amorphous phase of Si$_4$O$_5$N$_2$, one H2 molecule, at one cell's bottleneck, in a ring of 7 Si, 3 N and 4 O atoms, centred 2.16 Å from the nearest atom of the undisturbed glass, closest contact H to O 2.17 Å, at the transition state / r2SCAN+rVV10 (remark: a learned potential made the glass; the top is approximate, as no saddle converged) / highest harmonic frequency of the guest (host atoms fixed) 4490 cm-1 / rigid-host harmonic frequency ω of guest mode 2 (in descending order of frequency) 870 cm-1 / 3rd highest harmonic frequency of the guest (host atoms fixed) 640 cm-1 / 4th highest harmonic vibrational wavenumber of the guest in the rigid glass 550 cm-1 / 5th highest harmonic vibrational wavenumber of the guest in the rigid glass 310 cm-1